Formula & Symmetry & Method & Remark & Bulk modulus K [GPa] \\
\hline
GaHg$_2$CuTe$_4$ & No. 82 & PET-OMat-S (machine-learned potential) & - & 40 \\
ZnNiSc$_2$Si$_2$ & No. 25 & DFT-PBEsol & doubtful: it relaxed to a cell whose proportions differ from the given one's by over 8% & 114 \\